Calculated properties

| Formula | Case | Theory | Remark | Log10 of the rate per bond in s⁻¹ (in equilibrium with the gas at 1 bar, 400 °C) | Log10 of the rate per bond in s⁻¹ (in equilibrium with the gas at 1 bar, 900 °C) |
|---|---|---|---|---|---|
| non-crystalline Zr2Al2O7 | reaction Zr-O + NH3 → Zr-NH2 + H-O of one molecule with one Zr-O bond, for one 2.02 Å Zr–O linkage taken as typical, its attacked Zr having 7 bonds to O and its outgoing O having 1 to Al and 2 to Zr, at 106° and 121° to the linkage | transition-state theory on r2SCAN+rVV10 | not checked against measurements; a learned potential made the glass; other bonds change too; the search is unsure in glasses with a metal; the attacked bond doesn't fully break; includes a lasting rearrangement of the glass; no tunnelling or back reaction | -20.0 | -9.5 |